Crystal  Space group  Case  Method  Remark  Result
HgCdS2  Pna21  S vacancy, site 4a at 0.08 0.62 0.63  HSE06  further charges may be stable  charge-state transition level (+2/0) referenced to the VBM 0.98 eV; charge-state transition level (+2/0) under the CBM 0.35 eV
Al10GdRu2 (1 1 1)  Cmcm  top layer 2 Al, then 2 Al and GdAl  r²SCAN  -  vacuum work function 4.07 eV
Ag2InLa (1 0 0)  Fm-3m  top layer LaIn, then 2 Ag  r²SCAN  -  vacuum work function 3.20 eV
sinoite (N2OSi2)  -  (F_O–V_N) defect complex  PBE0  F_O–v_N(0) can rearrange into a lower defect; F_O–v_N can rearrange into a lower defect; v_N can rearrange into a lower defect  binding energy of the complex (F_O^+1 + V_N^-1 ⇌ (F_O–V_N)^0, isolated defects minus complex) 1.82 eV
O5SSn2  P-421c  V_O center, site 8e at 0.16 0.72 0.01, in the growth that favours it most  r2SCAN with HSE06 band edges  further charges may be stable; From another starting structure this defect rearranged the whole cell, so a lower form exists, its energies are upper limits, and its levels may be wrong  formation energy (E_F = E_g/2) 0.95 eV
CaClHO  P63mc  N_O center  HSE06  -  charge-state transition level (+3/+2) referenced to the VBM 0.57 eV; charge-state transition level (+3/+2) under the CBM 6.32 eV; charge-state transition level (+2/+1) referenced to the VBM 1.20 eV; charge-state transition level (+2/+1) under the CBM 5.70 eV; charge-state transition level (+1/0) referenced to the VBM 2.24 eV; donor ionization energy (+1/0) 4.66 eV
ClInS4Sb2  C2/m  V_Cl center  HSE06  further charges may be stable  charge-state transition level (+1/-1) referenced to the VBM 2.14 eV; charge-state transition level (+1/-1) under the CBM 0.06 eV
LiN3  C2/m  (100) surface, ending in N over LiN  r²SCAN  -  offset of occupied surface levels above the VB edge 0.11 eV; isotropic part of the surface stress tensor (positive for tension) 0.0 N/m